First-principles data

## an SnS-type monolayer of GeSe, at +4% biaxial strain, in a form with the cell's two metals shifted opposite ways, on the polar form's lattice
r2SCAN+rVV10 results
remark: not checked against measurements
ΔE vs. the polar structure: 207.97 meV per 4-atom cell